First-principles data

Calculations on NaScSi2O6 pyroxene with HSE06 yield a calculated band gap of 7.1 eV.

With self-consistent phonons (a learned potential corrected by r2SCAN, on DFT's structure as the potential relaxed it when warm), we obtain for NaSrYH6 in P3, No. 143 (temperature: 300) a lowest static frequency in the superlattice at 300 K by SCPH in a potential corrected to r2SCAN of 14 cm⁻¹, a static frequency of the softest mode that doubles the cell at 300 K by SCPH in a potential corrected to r2SCAN of 19 cm⁻¹, a static frequency of the lowest optical mode at Γ at 300 K by SCPH in a potential corrected to r2SCAN of 14 cm⁻¹, a static frequency of the lowest optical mode at Γ, if it's polar, at 300 K by SCPH in a potential corrected to r2SCAN of 14 cm⁻¹, an anharmonicity σ, with zero-point motion, at 300 K by SCPH in a potential corrected to r2SCAN of 0.35 and a vibrational free energy at 300 K by SCPH in a potential corrected to r2SCAN of 97.7 meV per atom.